Calculated properties

rhombohedral ZnLi4F6 [No. 146] by r²SCAN => mean atomic volume 9.3 Å^3/atom
tetragonal TaTi4N5 [No. 139] by r²SCAN => magnetization M 0.00 μB per atom
orthorhombic Ag2BaSiS4 [No. 23] by r²SCAN => mean atomic volume 23.2 Å^3/atom
Li3SbTe3 [P31m] by r2SCAN+rVV10 => energy of exfoliation 12.3 meV Å⁻²
orthorhombic NiPrTeO6 [No. 33] by r²SCAN (remark: 4f moments left out; the magnetic order is undecided) => magnetization M 0.11 μB per atom
Zr2NbI6 [P-1] by r2SCAN+D4 => magnetization M 0.00 μB per atom
K3MnH5 [I4/mcm] by r2SCAN+rVV10 => mass per unit volume 1.83 g cm⁻³, ΔE vs. competing phases -8 meV/atom, E_coh per atom 2.24 eV atom⁻¹
triclinic CsS2O6F [No. 1] by HSE => mean atomic volume 22.8 Å^3/atom
triclinic WCuO4, element: Cu by PBEsol+U+V => mean U_LR 9.67 eV, mean extended Hubbard parameter V for metal–ligand pairs (linear response) 1.10 eV, fraction of d character at the top of the valence band in PBEsol+U+V 4 %
triclinic NiCr3Ba2As4 [No. 2] by r²SCAN => magnetization M 1.00 μB per atom
tetragonal FeY [No. 141] by r²SCAN => formation energy 0.12 eV atom⁻¹
orthorhombic UCsF4 [No. 62] by r²SCAN (remark: the magnetic order is undecided) => largest atom-resolved magnetic moment 2.46 μ_B, magnetization 0.32 T
Ti6Al2H [P-3m1] by r²SCAN => magnetization M 0.00 μB per atom
orthorhombic SrB2O3F2 [No. 19] by G0W0 with the Bethe-Salpeter equation (from r2SCAN) => lowest zero-momentum exciton energy E_X (G0W0/BSE) 10.52 eV, calculated exciton binding energy included in the optical gap 0.88 eV
Li2MnFeO4 [P-1] by r2SCAN+U => mass per unit volume 4.37 g cm⁻³
S2O3Cl4 [P1] by r2SCAN+D4 => formation energy -0.71 eV atom⁻¹